With DFT-r2SCAN, we obtain for Na2BaCuGaSi3 in Pmn21 a total magnetic moment per atom of 0.00 Bohr magnetons per atom.

With a search for surface states (r2SCAN), we obtain for GaAl3N4 in Cmcm a calculated total extent of surface states into the band gap of 0.51 eV, a calculated in-gap extent of occupied surface states above the bulk VBM of 0.28 eV and a calculated energy depth to which empty surface states extend into the bandgap of 0.23 eV.